Calculated properties

When diamond (carbon) (under uniaxial strain of +4.5% in the [001] direction, other dimensions fixed) is calculated with Tersoff (force field), the energy relative to the unstrained cell is 36.61 meV/atom and the uniaxial stress, positive in tension is 44.81 GPa. When tetragonal C2 Co6 Mg1 Ti1 (P4/mmm, #123) (under uniaxial strain of -2% in the [100] direction) is calculated with r²SCAN, the energy relative to the unstrained cell is 4.987 meV/atom and the uniaxial stress, positive in tension is -7.812 GPa. We ran PBEsol on bismuth nickelate (BiNiO$_{3}$) (R3c) (under biaxial strain of +0.5% in the (0001) plane) and found that its energy relative to the unstrained cell is 0.403 meV/atom and its mean in-plane stress, positive in tension is 1.382 GPa. We ran PET-OMAD-S (machine-learned potential) on Cu$_{2}$CdSiSe$_{4}$ (I$\bar{4}$) (under biaxial strain of -1.2% in the (001) plane) and found that its energy relative to the unstrained cell is 1.283 meV/atom and its mean in-plane stress, positive in tension is -0.787 GPa.